| crystal | symmetry | functional | harmonic average of the effective mass of holes over crystal directions [mₑ] | alloy formation enthalpy from the I4/mmm parent compounds Bi2Sb4O8BrCl and Y2Sb4O8BrCl [meV per atom] |
|---|---|---|---|---|
| BiYSb4O8BrCl | I4mm | TPSS | 0.748 | 2.629 |